First-principles data

amorphous InGaZnO4 quenched at 270 K/ps, O atom (bonded to 1 In and 2 Ga; 3.06 Å from the defect) at an O vacancy holding one H (charge +1; as H on metal; the missing O was bonded to 1 In and 2 Ga; nearest metals Ga at 1.8 Å, Ga at 2.0 Å, In at 2.5 Å, In at 3.2 Å and Zn at 3.2 Å) by r2SCAN meta-GGA (remark: not checked against measurements; a learned potential made the glass; includes a lasting rearrangement of the glass; without the cell's charged background, about 0.2 eV higher per unit of positive charge; with the core hole its sign may differ) -> initial-state O 1s core-level binding energy shift relative to the O average in the defect-free film 0.13 eV, O 1s BE shift (initial state only, same atom, defective minus pristine) 0.37 eV